Computed values

compound; symmetry; system; method; result; measured
La9Co2Bi9; I4/mmm; -; DFT-r2SCAN; "shear modulus 29 GPa; Young's modulus 75 GPa"; -
Nb4Mn6ZnGa; P-3m1; double counting: fixed, bands: r2scan, kelvin: 600; r2SCAN+DMFT at 600 K with a fixed double counting, paramagnetic; "paramagnet's gap by DMFT 0.0 eV; paramagnet's largest lasting local moment along one axis by DMFT 0.98 μB; largest instantaneous local moment along one axis by DMFT 2.25 μB"; -
RuRhInSb4; P4mm; -; r2SCAN+rVV10; theoretical band gap 0.00 eV; -
Ge2Si3Se5; P-4m2; -; r2SCAN+rVV10; theoretical band gap 0.00 eV; -
Sc2RhSb; Fm-3m; (110) surface plane; DFT-r2SCAN; surface energy 0.48 J/m2; -
Ni3CoMnGeO8; R3m; -; r2SCAN+U; volume 10.1 Å³/atom; -
RbCuCoO2; P-421m; -; r2SCAN+U; "largest atomic moment 2.50 μB; magnetisation 0.00 T; lead of parallel spins over the best other order -22 meV per magnetic atom"; -
TlPr2MnTe5; Pmmn; -; DFT-r2SCAN; formation energy -1.16 eV/atom; -
AlSb; F-43m; -; diffusion Monte Carlo on cohesion (with LDA's fixed nodes); cohesive energy by diffusion Monte Carlo 3.36 eV per atom; cohesive energy = 3.6 eV per atom
KMoO2; R-3m; -; r2SCAN+U; theoretical least direct gap 3.62 eV; -
Ca2Y2O5; Pnma; -; DFT-r2SCAN; volume 14.1 Å³/atom; -
C3Sb4; P-43m; -; r2SCAN+rVV10; "density 6.91 g/cm³; energy above competing phases 990 meV/atom; cohesive energy 3.91 eV/atom; states at Fermi level 0.07 per eV per atom"; -